Computed values

Formula & Symmetry & Case & Theory & Remark & ω_max(Γ) [cm⁻¹] \\
\hline
orthorhombic FeCoF4 & Cmmm, no. 65 & uniaxial ε_[010] = -2.4%, ε⊥ = 0 & SevenNet-0 (machine-learned potential) & without LO-TO splitting & 457 \\
Co2ReGa & Fm-3m & - & MACE-MPA-0 (machine-learned potential) & without LO-TO splitting & 198 \\
monoclinic YScSi2O7 & C2, no. 5 & - & MACE-MPA-0 (machine-learned potential) & without LO-TO splitting & 1014 \\
orthorhombic Y2In3N5 & Immm, no. 71 & - & PET-MAD-S 1.6 (machine-learned potential) & without LO-TO splitting & 578 \\
WSSe & - & atomically thin sheet, in-plane strain: +1%, biaxial & PBEsol & without LO-TO splitting & 415 \\
trigonal MgZnSe2 & P3m1, no. 156 & - & PBEsol & without LO-TO splitting & 292 \\
tetragonal HZO & P-4m2, no. 115 & at 6 GPa & PBE & without LO-TO splitting & 659 \\
rhombohedral boron subphosphide & R-3m, no. 166 & -1% (10-10) biaxial strain & PBEsol & without LO-TO splitting & 1082 \\
Li3Ag & Fm-3m & - & r2SCAN & without LO-TO splitting & 359 \\
trigonal YGa3N4 & P3m1, no. 156 & - & PET-OMat-S (machine-learned potential) & without LO-TO splitting & 690 \\
Li2AuGe & F-43m & - & PET-MAD-S 1.6 (machine-learned potential) & without LO-TO splitting & 380 \\
purple plague (Al2Au) & - & - & PBEsol & without LO-TO splitting & 267 \\